First-principles data

An arsenic dopant on a carbon site (As(C)) in 4H-SiC (4H polytype, hexagonal (h) C site, charge +1, no free-carrier scattering, averaged over directions) was studied in PBEsol (partly with r²SCAN force constants) + T-matrix and Boltzmann transport (remark: the same calculation in r2SCAN missed its lab check on dopants that give free carriers; the defect's scattering is probably a little low), where its κ_ph (T = 300 K, n_def = 1 × 10¹⁷ cm⁻³) equals 422 W m⁻¹ K⁻¹, its κ_lat(300 K) at a defect concentration of 1×10¹⁸ cm⁻³ equals 400 W m⁻¹ K⁻¹, its κ_L at room temperature with 1 × 10¹⁹ defects/cm³ equals 315 W m⁻¹ K⁻¹ and its κ_L at room temperature with 1 × 10²⁰ defects/cm³ equals 174 W m⁻¹ K⁻¹.
Within r²SCAN + T-matrix and Boltzmann transport, a platinum dopant on an aluminum site (Pt(Al)) in wurtzite AlN (neutral, 3 unpaired electrons, averaged over directions) (remark: this method missed its lab check; leaves out scattering by the defect's spin or reorientation) is found to have a κ_ph (T = 300 K, n_def = 1 × 10¹⁷ cm⁻³) of 341 W m⁻¹ K⁻¹, a κ_lat(300 K) at a defect concentration of 1×10¹⁸ cm⁻³ of 323 W m⁻¹ K⁻¹, a κ_L at room temperature with 1 × 10¹⁹ defects/cm³ of 261 W m⁻¹ K⁻¹, a κ_L at room temperature with 1 × 10²⁰ defects/cm³ of 122 W m⁻¹ K⁻¹ and a phononic thermal conductivity at room temperature with 1 × 10²¹ defects per cubic centimetre of 28.2 W m⁻¹ K⁻¹.
A carbon dopant on an oxygen site (C(O)) in corundum-type Ga2O3 (charge +4, C relaxed off the site, like an interstitial beside a vacancy, no free-carrier scattering, 1e20 defects/cm³, averaged over directions) was studied in HSE06 (partly with r²SCAN force constants) + T-matrix and Boltzmann transport (remark: the same calculation in r2SCAN missed its lab check on dopants that give free carriers; the defect's scattering is probably a little low), where its κ_L (300 K, boundary MFP 20 nm) equals 4.19 W m⁻¹ K⁻¹, its κ_L (300 K, boundary MFP 100 nm) equals 5.47 W m⁻¹ K⁻¹ and its κ_L (300 K, boundary MFP 1000 nm) equals 7.36 W m⁻¹ K⁻¹.